Calculated properties

- EuMg₂Ge₂ in Fmmm: GGA-PBEsol V/N 22 Å³/atom
- ordered La₃AsSe₀.₅S₁.₅ in C2/m, neutral sulfur self-interstitial, 36-atom cell, from the pure elements: GGA-PBEsol ΔEf 0.0 eV